Task: estimate the rev-vdW-DF2 result for an ordered monolayer of the sulfonic acid C18H38O3S (R-SO3H → RSO3* + ½ H2, R = octadecyl) on pristine Cu(100) (4.51 molecules per nm², 2 per cell) (remark: this kind of calculation missed its lab check).
Answer: height of the monolayer's topmost atom above that of the uncoated surface, excluding hydrogen atoms 21.8 Å

Q: What does rev-vdW-DF2 give for an ordered monolayer of the thiol C11H24OS (R-SH → RS* + ½ H2, R = 11-hydroxyundecyl) on bare Ru(0001) (3.97 molecules per nm², 1 per cell) (remark: this kind of calculation missed its lab check)?
A: The height of the monolayer's topmost atom above that of the uncoated surface, excluding hydrogen atoms is 12.3 Å.

Task: estimate the rev-vdW-DF2 result for an ordered monolayer of the phosphonic acid C10H6F17O3P (R-PO(OH)2 → RPO3H* + H*, R = 1H,1H,2H,2H-perfluorodecyl, H* on a surface anion) on (001) face of bare monoclinic HfO₂ (3.79 molecules per nm², 1 per cell) (remark: this kind of calculation missed its lab check; includes a rearrangement of the surface).
Answer: height of the monolayer's topmost atom above that of the uncoated surface, excluding hydrogen atoms 14.7 Å

Q: What does rev-vdW-DF2 give for an ordered monolayer of the phosphonic acid C12H24F3O3P (R-PO(OH)2 → RPO3H* + ½ H2, R = 12,12,12-trifluorododecyl) on pristine Mo(110) (3.58 molecules per nm², 1 per cell) (remark: this kind of calculation missed its lab check)?
A: The height of the monolayer's topmost atom above that of the uncoated surface, excluding hydrogen atoms is 14.2 Å.

Task: estimate the rev-vdW-DF2 result for an ordered monolayer of the alkene C13H24 (Si-H* + R-CH=CH2 → Si-CH2CH2R*, R = undec-10-enyl) on 2×1 reconstruction of Si(100) with one H at each end of every dimer (3.38 molecules per nm², 2 per cell) (remark: this kind of calculation missed its lab check).
Answer: height of the monolayer's topmost atom above that of the uncoated surface, excluding hydrogen atoms 10.2 Å

Task: estimate the rev-vdW-DF2 result for an ordered monolayer of the thiol C12H26S (R-SH → RS* + H*, R = dodecyl, H* on a surface anion) on bare (0001)-oriented α-Al₂O₃ substrate (3.41 molecules per nm², 2 per cell) (remark: this kind of calculation missed its lab check).
Answer: height of the monolayer's topmost atom above that of the uncoated surface, excluding hydrogen atoms 11.7 Å

Task: estimate the rev-vdW-DF2 result for an ordered monolayer of the thiol C11H24S (R-SH → RS* + ½ H2, R = undecyl) on clean TiN(100) surface (3.2 molecules per nm², 2 per cell) (remark: this kind of calculation missed its lab check).
Answer: height of the monolayer's topmost atom above that of the uncoated surface, excluding hydrogen atoms 10.3 Å

Task: estimate the rev-vdW-DF2 result for an ordered monolayer of the thiol C8H18S (R-SH → RS* + H*, R = octyl, H* on a surface anion) on clean Cu₂O(111) surface (3.23 molecules per nm², 1 per cell) (remark: this kind of calculation missed its lab check; a non-stoichiometric surface may be more stable; includes a rearrangement of the surface).
Answer: height of the monolayer's topmost atom above that of the uncoated surface, excluding hydrogen atoms 7.9 Å